Mg at the Σ7 (321)[-111] symmetric tilt grain boundary in fcc Ir, substituting for Ir 1.4 Å from the boundary plane, one solute atom per 0.83 nm²; DFT (r2SCAN) (remark: this method missed its lab check); E_seg relative to a substitutional site in bulk Ir (negative if bound) 0.08 eV